First-principles data

Crystal; Symmetry; Case; Functional; Remark; Result
bare W(110); -; "band of the C-H stretch of CH3 bonded to Si and W (mixed with the antisymmetric C-H stretch of CH3 bonded to N; the higher in wavenumber of 2 such; 2 modes per cell) at the reacting site after the step SiMe3(NMe2) → SiMe3* + NMe2*, 1.1 nm² cell"; DFT (PBEsol); "such values missed their lab check in r2SCAN+rVV10; the product may have lower forms"; intensity-weighted mean harmonic frequency 2960 1/cm
monoclinic As2Se3; P21/c; Nb on As's site, on the 4e site with 3 Se neighbours at a mean 2.43 Å; r2SCAN+rVV10; -; "d_min(Nb–Se), q = -1 2.46 Å; displacement of Nb from the lattice site in charge state -1 0.78 Å; d_min(Nb–Se), q = -2 2.38 Å; displacement of Nb from the lattice site in charge state -2 1.32 Å"
MgZnO2 (Pmc21) with In on 12.5% of the Mg sites (2.6×10²¹ cm⁻³); -; ordered alloy, periodic array of neutral dopants, at the undoped r2SCAN lattice; r2SCAN meta-GGA; not checked against measurements; SOC correction to E_F − E_C in a rigid-band model of the pristine host at equal electron density -0.001 eV
Mg- and Ta-codoped o-ZrO₂ (Pca2₁), Mg at 3.12% and Ta at 6.25% of the cation sublattice; -; no applied stress, Zr₂₉Ta₂MgO₆₄ quasirandom supercell (one configuration), homogeneous reversal via polar-spacer layer interchange; r2SCAN+rVV10; -; "mean distance moved by the anions relative to the cations 0.565 Å; mean effective charge of an anion over its switching displacement -1.98 e"
unsupported (100) thin film of fluorite-structured CeO₂ (Fm-3m) with 6 cation layers; -; 1 O replaced by 2 F apiece on each surface per 29 Å² cell; r2SCAN on r2SCAN+rVV10 geometries; not checked against measurements; "surface energy σ (mean of both faces, relative to the crystal and free HF and H2O at 0 K) 0.20 J/m²; energy relative to the bulk cubic (fluorite, Fm-3m) phase and free HF and H2O at 0 K 62.6 meV per cation; E_sub per substitution of 2 F for one O on the pristine slab, using HF and producing H₂O (negative when energetically favoured) -2.701 eV; absolute vacuum-level difference between the two surfaces 0.01 eV"
In-Zn-O in the amorphous phase (In:Zn at. ratio 1:1); -; "O atom (bonded to 3 In; to 3 In and 1 Zn without the defect; 2.98 Å from the defect) at an O vacancy with one H 2.2 Å away (charge -1; as H on metal; the missing O was bonded to 2 In and 1 Zn; the metals nearest to the vacant site are In at 1.6 Å, In at 1.8 Å, Zn at 2.3 Å, In at 3.2 Å and In at 3.3 Å)"; HSE06 on r2SCAN geometries; "such values missed their lab check; a learned potential made the glass; the structure isn't a minimum in HSE06; it may ionize in a larger cell; metals trap two of the electrons, and in HSE06 such forms are almost never as stable as charge +1"; nuclear quadrupole coupling constant C_Q of ¹⁷O 4.89 MHz
4H-SiC; P63mc; B on C's site next to Mg on Si's site, on the quasi-cubic site of C and the quasi-cubic site of Si, net spin 1 μB at charge -2 and 0 μB at charge -3; r2SCAN meta-GGA; "the pair isn't bound at some charges; one charge would lose its carrier to a band; such barriers missed their lab check, and real ones can be far lower"; "E_b,n (classical, CC diagram, q = -2 before capture) 0.12 eV; nonradiative electron capture barrier in the Marcus approximation, charge state -2 before capture 0.12 eV"
single interstitial Na atom in a-Ru₄₆W₂₈N₂₆; -; geometry-optimized from the largest cavities, site average; PBEsol on r2SCAN geometries; "the same calculation in r2SCAN missed its lab check; a learned potential made the glass; the glass settled further at some sites; other atoms move most in some hops; single hops understate the barrier to diffusion"; "E_m of the easiest single hop 1.48 eV; solution energy at the saddle point of the lowest-barrier hop, relative to bulk Na 2.17 eV"
diamond-cubic Ge; Fd-3m; Ag on Ge's site, at the measured lattice, charge -2, spin 1/2, about Cs symmetry, nucleus: Ge with 4 Ge at 2.45 to 2.46 Å, 6.09 Å from the atom with the most spin, mean of 2 alike; HSE06 hybrid DFT; "probably depends on the cell's size; sensitive to the k-mesh; the isotropic part lacks core polarization"; "⁷³Ge Fermi contact hyperfine interaction -12.6 MHz; ⁷³Ge anisotropic hf coupling A_aniso (A∥ = A_iso + 2A_aniso) -1.88 MHz"
In-Ga-O in the amorphous phase (In:Ga at. ratio 2:1); -; "O atom (of a hydroxyl; neighbours In at 2.11 Å (which has 5 O), In at 2.25 Å (5 O), In at 2.31 Å (6 O); H at 0.989 Å; 0.99 Å from the defect) at interstitial H (charge +1; as a hydroxyl; nearest metals In at 2.5 Å, In at 2.6 Å, Ga at 2.6 Å, In at 2.6 Å and In at 2.7 Å), 1 eV broadening, energies calibrated against the measured ZnO peak"; r2SCAN with a full core hole; "such values missed their lab check; a learned potential made the glass"; "oxygen K-edge XAS onset (0.25 Mb cross-section threshold) 533.60 eV; O K-edge XAS centroid (528–548 eV) 539.25 eV; O K-edge XANES peak energy (peak 1 of 3) 534.7 eV; E_peak (O K-edge XAS, 2nd of 3 peaks) 537.3 eV; energy of the 3rd of 3 peaks in the O K-edge XAS spectrum 539.9 eV"
MgZn7Se8; F-43m; Si on Se's site, an ordered alloy, on the 16e site with 4 Zn neighbours at a mean 2.47 Å; DD-RSH-CAM; a further charge may be stable; "highest stable charge state 4 e; minimum stable charge q_min -2 e"
CHOH on Mo(321) with 9.0 preadsorbed CO per nm²; -; cell cross-section 1.11 nm^2; RPBE//rev-vdW-DF2; "the same calculation in rev-vdW-DF2 missed its lab check on clean surfaces; the layer rearranges into a higher form than its reference, and a lower one may exist; the layer has a lower arrangement that the search missed; the search may have missed a lower arrangement of the layer"; "formation energy taking CH₄(g), H₂O(g) and H₂(g) as reference states 2.24 eV; ΔE_ads relative to the clean surface (positive = weaker adsorption) 0.50 eV"
interstitial O in amorphous InGaZnO₄ (cooling rate of 270 × 10¹² K/s); -; at a site where it rests at charge 0 as a peroxide ion, with O bonded to Zn at 2.00 Å, In at 2.09 Å, and O bonded to In at 2.12 Å, Zn at 2.27 Å, Zn at 2.32 Å; r2SCAN meta-GGA; "a learned potential made the glass; not checked against measurements, and a related check on crystals missed; a single hole may be bound too weakly; one site in one model; includes a lasting rearrangement of the glass"; "(−1/−2) CTL below the CBM 0.68 eV; (−1/−2) CTL above the VBM 0.44 eV"
polar orthorhombic ZrO₂; -; Crᵢ; r2SCAN meta-GGA; this charge state isn't settled; "d_min(Cr–O), q = -1 1.96 Å; d_min(Cr–O), q = -2 2.00 Å"
bare β-Ga2O3(010); -; "O atom (bonded to C, and to Ga of the surface; accepting an H bond from O) of intact adsorbed hexafluoroacetylacetone (enol), coverage 0.73 per nm²"; PBEsol ΔSCF on r2SCAN+rVV10 geometries; "not checked against measurements; the surface is metastable, as it has a lower form; at best metastable, as a reacted form is lower; a bond of the surface opens"; core-level O 1s binding-energy shift relative to O bonded to C in gaseous Hhfac -0.54 eV
OH-covered monoclinic HfO₂(1̄11) (2.3 terminal OH nm⁻², 2.3 bridging OH nm⁻²); -; band of the O-H stretch of OH bonded to Mo (one mode per cell) at the reacting site after the step O-MoO2Cl* + H2O → O-MoO2(OH)* + HCl (earlier: MoO2Cl2 binds at O-H and loses Cl as HCl), supercell cross-section 1.3 nm²; rev-vdW-DF2; "not checked against measurements; the product may have lower forms"; IR intensity per cell from the dynamic dipole normal to the surface 120 km/mol
In-Ga-O in the amorphous phase (In:Ga at. ratio 3:1); -; "O atom (bonded to 1 In and 1 Ga; 2.71 Å from the defect) at interstitial H (charge +1; as a hydroxyl; nearest metals In at 2.5 Å, In at 2.7 Å, In at 2.9 Å, In at 3.0 Å and In at 3.1 Å)"; r2SCAN meta-GGA; "such values missed their lab check; a learned potential made the glass"; "nuclear quadrupole coupling constant C_Q of ¹⁷O -5.96 MHz; quadrupolar asymmetry parameter η_Q 0.68"
single interstitial Y atom in a-Ta₅₀C₂₅N₂₅; -; geometry-optimized from the largest cavities, site average; r2SCAN meta-GGA; a learned potential made the glass; "Bader charge of Y at the saddle point of the lowest-barrier hop 1.59 e; atomic volume of Y from Bader analysis, saddle point of the easiest hop 13.8 Å^3; on-site magnetic moment of yttrium at the saddle point of the lowest-activation-energy hop 0 μ_B; nearest-neighbor distance of Y at the saddle point of the lowest-barrier hop 2.24 Å"
cubic GaP; -; nearest-neighbor Hᵢ–Te_{P} pair, charge 0, atom: Te with 4 Ga at 2.61 to 3.03 Å, part of the defect; r2SCAN meta-GGA; -; Te Bader charge q (ground state) -0.48 e
Zn_6/F-TiN(111) (full F layer on the next N sites); -; before reaction with the surface; r2SCAN+rVV10; "this method missed its lab check; a larger cell may hold a lower, longer shape; an idealized termination"; E_upright/heaped − E_flat -0.20 eV
rutile SnO₂; No. 136; nearest-neighbor Nb_{Sn}–In_{Sn} pair, charge +1, spin 1/2, about Cs symmetry, nucleus: Sn with 6 O at 2.05 to 2.08 Å, 4.77 Å from the atom with the most spin, mean of 2 alike; DD-PBE0 on HSE06 geometries; the isotropic part lacks core polarization; "a_iso(¹¹⁹Sn) 16.8 MHz; ¹¹⁹Sn dipolar hyperfine coupling T (A∥ = a_iso + 2T) -0.89 MHz"
O(2×2)/Ru(0001) surface with hcp-site O at 1/4 ML coverage; -; "C atom (bonded to 3 H and Si; C-Si 1.86 Å; one of 2 alike) of intact adsorbed SiMe3(NMe2), adsorbed at a surface density of 0.99 × 10¹⁴ per cm²"; RPBE ΔSCF on r2SCAN+rVV10 geometries; "not checked against measurements; the hole is probably overscreened in this small cell"; core-level C 1s binding-energy shift (relative to C bonded to 3 H and Si in gaseous SiMe3(NMe2), after adding the adsorbate-free surface's work function) -0.20 eV
pristine Ni(111); -; "O atom (in ClMoO2; bonded to Mo, and to Ni of the surface; one of 2 alike) of the adsorbed product of the step MoO2Cl2 → MoO2Cl* + Cl*, adsorbed at a surface density of 1.20 × 10¹⁴ per cm²"; r2SCAN+rVV10; the product may have lower forms; "r(O-Mo) 1.76 Å; distance from adsorbate O to the bonded surface Ni atom 1.97 Å; vertical position with respect to the top non-H surface atom prior to adsorption 2.1 Å"
In DB (neighbors: 2 P, 1 O) near the HfO₂/InP(001) interface (In-terminated InP); -; 0.9 Å into the InP from interface 2, the lower cation-terminated (001) face of InP against HfO2, total charge 0, reaction: In• + NH3 → In-NH2 + H; r2SCAN meta-GGA; "one path at one site in one model; the released atom ends up bonded, not free; only H's modes are counted, with one too many at the saddle; not checked against measurements"; "ZPE(TS) − ZPE(initial state), H isotope -0.214 eV; ZPE correction to the forward barrier (D) -0.151 eV; ΔZPE of the reverse barrier with hydrogen -0.071 eV; change in reverse barrier height due to zero-point energy, D case -0.050 eV; reaction-energy shift from zero-point motion for ¹H -0.143 eV; zero-point energy correction to the reaction energy, with deuterium -0.101 eV"
RuSi; No. 221; Ti_{Si}; PBEsol on r2SCAN geometries; not checked against measurements; defect formation energy of dissolved Ti, chemical potentials fixed by bulk Ti and bulk Si -0.63 eV
gas-phase dissociative electron attachment e⁻ + InMe3(C2H4) → InMe2(C2H4)⁻ (as loosely held pieces) + CH3; -; -; r2SCAN-D4//ωB97X-D3(BJ); not checked against measurements; thermodynamic threshold energy at 0 K 1.39 eV
(100) surface of β-ZrF₄ with one ZrF₄ unit added; -; reaction Zr(NH2)3* + F* + NH3(g) → Zr(NH2)4* + HF(g) at the added Zr atom (originally bonded to 6 F), 1.54 nm^2 surface supercell; rev-vdW-DF2//r2SCAN+rVV10; "not checked against measurements; a state may be metastable"; reaction energy of ligand uptake 1.00 eV
ZrSiO₄; No. 141; nearest-neighbor P_{Si}–F_{O} pair, charge -1, spin 1/2, about C1 symmetry, nucleus: Zr with 1 F at 2.10 Å and 7 O at 2.17 to 2.33 Å, 3.47 Å from the atom with the most spin; HSE06 hybrid DFT; this charge is never the stable one; "spin density integrated over the atom's Voronoi cell 0.253 electrons; s-projected spin magnetization within the atom's PAW sphere 0.021 electrons; d contribution to the site's PAW-sphere spin magnetisation 0.184 electrons; f component of the site's PAW-sphere spin magnetisation 0.001 electrons"
vacant N site near the boundary between non-crystalline Al₂O₃ and non-crystalline Si₃N₄; -; at a depth of 3.1 Å in amorphous Si₃N₄ from interface 2, 3-fold coordinated by Si; HSE06 hybrid DFT; "one site in one model; a metastable level; not converged with the cell's size; this method missed its lab check"; "thermodynamic transition level ε(+1/0) relative to the valence band maximum of amorphous Si₃N₄ 3.19 eV; separation between the amorphous Si₃N₄ conduction-band edge and the +1/0 trap level, E_C − E_t 1.25 eV; thermodynamic transition level ε(+1/0) relative to the valence band maximum of amorphous Al₂O₃ 5.32 eV; separation between the amorphous Al₂O₃ conduction-band edge and the +1/0 trap level, E_C − E_t 0.12 eV"
bare NiSi(010), in the setting Pnma, whose b is the shortest axis; -; "C atom (bonded to 3 H and C; one of 9 alike) of intact adsorbed Ta(NtBu)(NEt2)3, coverage 0.44 per nm²"; PBEsol ΔSCF on r2SCAN+rVV10 geometries; "not checked against measurements; the thin slab distorts; the surface is metastable, as it has a lower form"; core-level C 1s binding-energy shift (relative to C bonded to 3 H and C in gaseous Ta(NtBu)(NEt2)3, a mean over 9 such atoms, after adding the adsorbate-free surface's work function) 0.35 eV
non-polar Pbcn phase of HfO₂ with 6.25% of the cations replaced by Y and 6.25% by Ta; -; ε_xx = ε_yy = 0% referred to the polar phase's (001) plane, this phase's own lowest-energy orientation, one SQS realization, Hf₂₈Y₂Ta₂O₆₄; r2SCAN meta-GGA; not checked against measurements; "minimum pseudocubic lattice parameter 5.042 Å; b_pc (a_pc ≤ b_pc ≤ c_pc) 5.255 Å; largest of the three pseudocubic cell lengths 5.647 Å"
non-crystalline In–Ga–Zn oxide with [In]:[Ga]:[Zn] = 1:4:1; -; O atom (bonded to 2 Ga and 1 Zn at 1.81 to 2.09 Å), pristine, quenched model 5; r2SCAN meta-GGA; "such values missed their lab check; a learned potential made the glass"; "nuclear quadrupole coupling constant C_Q of ¹⁷O 4.43 MHz; quadrupolar asymmetry parameter η_Q 0.48"